Within HSE, AgGaO₂ (space group I4̄2d) (uniaxial strain ε = +1.2% along [110]) is found to have an avg. transverse strain ε_T of -0.524 %.

MgPt₂Al (space group P4/mmm) was studied in GGA-PBEsol (remark: doubtful), where its ⟨v_F⟩ equals 9.692 10⁵ m/s.